According to r2SCAN, an In atom (bonded to 6 O; 3.46 Å from the defect) at an O vacancy holding one H (charge -1; as H on metal; the missing O was bonded to 2 In and 1 Ga; nearest metals In at 1.8 Å, Ga at 2.1 Å, In at 2.4 Å, In at 3.5 Å and Ga at 3.5 Å) in amorphous phase of InGaZnO4 (270 K/ps quench) (remark: such values missed their lab check, which had only other elements; a learned potential made the glass; it may ionize in a larger cell; metals trap two of the electrons, and in HSE06 such forms are almost never as stable as charge +1; the sign means little, as η is near 1) has a ¹¹⁵In NMR quadrupolar coupling parameter C_Q of -198 MHz and an EFG asymmetry parameter η of 0.99.